Computed values

formula; symmetry; case; theory; result
NbPd6Au5; Cmmm; -; DFT-r2SCAN; "Nb 4d partial density of states at the Fermi level per eV per Nb atom 0.76; Pd 4d partial density of states at the Fermi level per eV per Pd atom 0.21; Au 5d partial density of states at the Fermi level per eV per Au atom 0.10"
Ca3Pd9B2As; P-3m1, No. 164; -; DFT-r2SCAN; "per-atom electron population of the occupied As(4p) states 4.0; normalized first moment of the occupied As 4p projected density of states about EF -3.73 eV"
LaMoBO6; P21/c, No. 14; -; DFT-r2SCAN; "electron effective mass mn* (density of states) 7.3 m0; 300 K effective density of conduction-band states NC 5e+20 cm⁻³; energy separation to the next conduction band 0.00 eV; effective hole mass 4.8 m0; mdh* 6.9 m0; valence-band effective DOS at 300 K 4.6e+20 cm⁻³"
MgCuZn; Imma, No. 74; -; DFT-r2SCAN; "ε′(633 nm) -18; imaginary part of the dielectric constant at a wavelength of 633 nm 18"
Hf2Pd2GaSb; I-42d, No. 122; -; DFT-r2SCAN; electron effective mass 0.59 m0
LaCu4Al2; I4/mmm, No. 139; -; DFT-r2SCAN; "width of the hyperbolic frequency range 0.00 eV; average interband ε₂ between 800 and 2500 nm 29"
Sc3IrAl3Si2; P-62m; 193Ir Mössbauer spectrum; DFT-r2SCAN; Ir isomer shift δ (vs. Ir metal) 1.00 mm/s
Ba3Sn2Ge2; Immm, No. 71; -; DFT-r2SCAN; "interband contribution to ε2 at 0.5 eV 27; interband contribution to ε2 at 0.75 eV 26; interband contribution to ε2 at 1 eV 11; interband contribution to ε2 at 1.25 eV 9.1; interband contribution to ε2 at 1.5 eV 7.4; interband contribution to ε2 at 2 eV 8.6"
La3LuBeS7; P63, No. 173; -; DFT-r2SCAN; "in-plane (ab) hole effective mass 1.1 m0; mh* (∥ c) 1.1 m0"
SrCuTeO5; C2/c, No. 15; -; DFT-HSE06; theoretical electronic band gap 3.17 eV
LaAu3Ge; Cm, No. 8; -; DFT-r2SCAN; "first-neighbor distance r(Au–Ge) 2.46 Å; first-neighbor distance r(La–Au) 3.29 Å"
ScTiIn; Cmcm, No. 63; -; DFT-r2SCAN; DOS at the Fermi level 0.53 per eV per atom